DFT results

Compound  Space group  Method  ΔHf [eV/atom]  measured
Cs2TlInF6 (cesium thallium indium fluoride)  Fm-3m, no. 225  r2SCAN  -2.77  -
MgThF6 (magnesium thorium fluoride)  R-3, no. 148  r2SCAN  -4.13  -
Na3Fe2O5 (sodium iron oxide)  P-1, no. 2  r²SCAN+U  -1.69  -
Bi2Ge2S5  P-3m1, no. 164  PBE  -0.28  -
ZnMn4O5 (zinc manganese oxide)  R3m, no. 160  r²SCAN+U  -1.90  -
AgCuVF8 (silver copper vanadium fluoride)  P-1, no. 2  r²SCAN+U  -2.23  -
KZn4P3  R-3m  PBE  -0.33  -
CuMoO4 (copper molybdenum oxide)  P4_2/m, no. 84  r2SCAN  -1.58  CuMoO4 (P-1): formation enthalpy -225 kcal/mol (298 K)
MgMnS2  Pnnm  r2SCAN  -1.35  -
La2ScBC3  P4/mmm, no. 123  r2SCAN  -0.33  -
Pu-Ru-Pb compound Pu3Ru2Pb  P4/mmm, no. 123  PBE  -0.16  -
Mg5Ni2O8  P42/mmc  r²SCAN+U  -2.39  -